DFT results

With DFT (LDA), we obtain for WFe2Ni in P4/mmm (+1.6% biaxial strain in the (001) plane, other dimensions held) a DOS near EF (about ±0.2 eV) of 0.949 states/eV per atom, a mean Fermi velocity ⟨vF⟩ of 2.598 10⁵ m/s and a maximum spin magnetic moment on a single atom of 0.000 Bohr magnetons.
Calculations on Ru₂CoAgAl₆ in Amm2, no. 38 (pressure: 5 GPa) with DFT (r2SCAN) yield a DOS near EF (about ±0.2 eV) of 0.347 states/eV per atom.
Calculations on Fe2Pt2PdNi in P4mm with DFT (LDA) yield a DOS near EF (about ±0.2 eV) of 1.128 states/eV per atom, a spin polarization near the Fermi level of -18.18 % and a maximum spin magnetic moment on a single atom of 2.702 Bohr magnetons.
Calculations on Ga3PBiSb in P3m1 with PBEsol+D3(BJ) yield a DOS near EF (about ±0.2 eV) of 0.095 states/eV per atom.
With SOGGA, we obtain for SmLa₂O₄Cl in P4/mmm, no. 123 a DOS near EF (about ±0.2 eV) of 0.760 states/eV per atom, a spin polarization near the Fermi level of 100 % and a maximum spin magnetic moment on a single atom of 4.976 Bohr magnetons.
With DFT (PBEsol), we obtain for HfTaNbWC₄ in Cm, no. 8 ([001] axis strained uniaxially by -1.5%) a DOS near EF (about ±0.2 eV) of 0.308 states/eV per atom, a strain energy of 3.961 meV atom⁻¹ and an applied uniaxial stress (σ > 0 for tension) of -7.677 GPa.
With hybrid DFT (HSE06), we obtain for AgAl₄ in R-3m, no. 166 (under uniaxial strain of -3.6% in the [1-100] direction, other dimensions fixed) a DOS near EF (about ±0.2 eV) of 0.253 states/eV per atom, a strain energy of 11.70 meV atom⁻¹ and an applied uniaxial stress (σ > 0 for tension) of -6.482 GPa.
With DFT (r2SCAN), we obtain for TiTa2W4 in C2/m a DOS near EF (about ±0.2 eV) of 0.751 states/eV per atom.
Calculations on Co₂Cu₃ in R-3m, no. 166 with rVV10 yield a DOS near EF (about ±0.2 eV) of 0.556 states/eV per atom, a spin polarization near the Fermi level of -41.32 % and a maximum spin magnetic moment on a single atom of 1.659 Bohr magnetons.
With LDA+SOC, we obtain for L12 TiCo₃ (+1.5% biaxial strain parallel to (110)) a DOS near EF (about ±0.2 eV) of 1.485 states/eV per atom, a maximum spin magnetic moment on a single atom of 0.203 Bohr magnetons and a maximum absolute site-resolved orbital moment m_orb of 0.015 Bohr magnetons.
With WC, we obtain for PdNi₂Au₂In in P3m1, no. 156 (remark: doubtful: the cells may differ in a second way, such as a distortion that only some of them made, so their differences needn't come from the stated change) a DOS near EF (about ±0.2 eV) of 0.663 states/eV per atom.
Calculations on NbAu in P4/mmm, no. 123 with DFT (r2SCAN) yield a DOS near EF (about ±0.2 eV) of 0.751 states/eV per atom, a mean Fermi velocity ⟨vF⟩ of 5.702 10⁵ m/s, a Voigt–Reuss–Hill shear modulus of 69.07 GPa, an aggregate Young's modulus Y (VRH) of 185.0 GPa, an elastic tensor component C11 of 264.7 GPa and an elastic tensor component C12 of 128.8 GPa.